Calculated properties

Crystal	Symmetry	Theory	Result
Ba4AgAuO6	Cmcm	r2SCAN	rms displacement at 298 K (Au, a) 0.068 Å; rms displacement at 298 K (Au, b) 0.079 Å; rms displacement at 298 K (Au, c) 0.078 Å; rms displacement at 298 K (O, a) 0.088 Å; rms displacement at 298 K (O, b) 0.109 Å; rms displacement at 298 K (O, c) 0.115 Å
CrO<sub>3</sub>W	#14	r²SCAN+U	rms displacement at 298 K (O, a) 0.073 Å; rms displacement at 298 K (O, b) 0.071 Å; rms displacement at 298 K (O, c) 0.082 Å